Computed values

With r2SCAN+rVV10 with HSE06 band edges, we obtain for F on O's site in C16H17N3O4 (P-1) (site 2i at 0.47 0.39 0.68, in equilibrium with the phases into which the crystal would decompose) (remark: further charges may be stable) a formation energy with Fermi level in mid gap of 1.10 eV.
With DFT (r2SCAN), we obtain for NpB2C (R-3m) a nearest neighbours (B–C) of 1.48 Å and a nearest neighbours (Np–C) of 2.49 Å.